DFT results

## manganese niobium oxide (Mn₃NbO₈) (space group P1), wavelength: 193
HSE06 with independent particles, at long wavelengths results
long-wave refractive index by independent particles on HSE06's bands: 2.48
long-wave birefringence by independent particles on HSE06's bands: 0.194

## AlSbTeZn (space group P3m1), wavelength: 248
HSE06 with independent particles, at long wavelengths results
long-wave refractive index by independent particles on HSE06's bands: 2.84
long-wave birefringence by independent particles on HSE06's bands: 0.064

## cubic perovskite BaO₃Ti, wavelength: 248
HSE06 with independent particles, at long wavelengths results
long-wave refractive index by independent particles on HSE06's bands: 2.23
long-wave birefringence by independent particles on HSE06's bands: 0.000
expt.: refractive index 2.4 (cubic, single crystal, approximate, above Curie point, interferometry); BaO3Ti (phase not stated): size of the birefringence 0.061 (single crystal, at 546 nm, melt-grown, ferroelectric phase)

## silver magnesium fluoride (Ag₂MgF₈) (space group P2₁/c), wavelength: 193
HSE06 with independent particles, at long wavelengths results
long-wave refractive index by independent particles on HSE06's bands: 1.70
long-wave birefringence by independent particles on HSE06's bands: 0.283

## zinc tin oxide (ZnSnO₂) (space group Pca2₁), wavelength: 589
HSE06 with independent particles, at long wavelengths results
long-wave refractive index by independent particles on HSE06's bands: 2.09
long-wave birefringence by independent particles on HSE06's bands: 0.007

## scandium niobium oxide (ScNbO₄) (space group Pnc2), wavelength: 193
HSE06 with independent particles, at long wavelengths results
long-wave refractive index by independent particles on HSE06's bands: 2.10
long-wave birefringence by independent particles on HSE06's bands: 0.123

## ScSbO4 (space group Cmmm), wavelength: 589
HSE06 with independent particles, at long wavelengths results
long-wave refractive index by independent particles on HSE06's bands: 1.91
long-wave birefringence by independent particles on HSE06's bands: 0.134

## Bi₈F₆Si (space group P422), wavelength: 193
HSE06 with independent particles, at long wavelengths results
long-wave refractive index by independent particles on HSE06's bands: 3.22
long-wave birefringence by independent particles on HSE06's bands: 0.603

## SrTiO3 (space group R-3c), wavelength: 193
HSE06 with independent particles, at long wavelengths results
long-wave refractive index by independent particles on HSE06's bands: 2.16
long-wave birefringence by independent particles on HSE06's bands: 0.002
expt.: SrTiO3 (cubic, Pm-3m): refractive index 2.409 (at 589 nm, synthetic); SrTiO3 (phase not stated): size of the birefringence 0.0024 (single crystal, fully 18O-substituted, approximate low-temperature maximum, under 1.40 kV/cm along [110], rotating analyzer)

## double perovskite Bi₂CrFeO₆, wavelength: 193
HSE06 with independent particles, at long wavelengths results
long-wave refractive index by independent particles on HSE06's bands: 2.41
long-wave birefringence by independent particles on HSE06's bands: 0.067

## LuBi3O6 (space group P2/c), wavelength: 193
HSE06 with independent particles, at long wavelengths results
long-wave refractive index by independent particles on HSE06's bands: 2.16
long-wave birefringence by independent particles on HSE06's bands: 0.086